{"formula": "gaseous CaBr⁻", "case": "singlet, anion of: calcium monobromide", "xc": "ωB97X-D3(BJ)", "calcium–bromine distance [angstrom]": 2.676}
{"formula": "gaseous CaBr2⁻", "case": "doublet, anion of: calcium dibromide", "xc": "ωB97X-D3(BJ)", "Ca(center)–Br(ligand) distance [angstrom]": 2.681, "angle between two Ca–Br bonds [degrees]": 121}
{"formula": "gaseous CaBr2", "case": "name: calcium dibromide", "xc": "ωB97X-D3(BJ)", "Ca(center)–Br(ligand) distance [angstrom]": 2.598, "angle between two Ca–Br bonds [degrees]": 180}